DFT results

DFT (PBEsol) predicts that CsMgAs (space group P4/nmm) (remark: doubtful) has a mean electronic relative permittivity of 7.377, a mean lattice thermal conductivity at 300 K of 2.250 W/(m K), a lattice thermal conductivity across the c axis at 300 K of 3.016 W/(m K), a mean lattice thermal conductivity at 300 K with a single isotope of each element of 2.285 W/(m K) and a long-wavelength refractive index (mean over directions) of 2.716.